[r²SCAN+D3(BJ)] monoclinic C₅FeO₅ (C2/c), at 8 GPa (remark: doubtful: two programs disagree under rVV10): mean electron mass = 4.01 electron masses
[HSE06+D3] trigonal W₃S₂Se₄ (P3m1), +1.5% [112̄0] uniaxial strain: mean electron mass = 0.36 electron masses
[TASK] monoclinic Al₅P₃As₂ (C2) (remark: doubtful): mean electron mass = 0.31 electron masses
[r²SCAN+D3(BJ)] triclinic C₂₂H₃₂Se₄ (P1̄), with the lattice vectors of C₂₂H₃₂S₄ (remark: doubtful): mean electron mass = 3.87 electron masses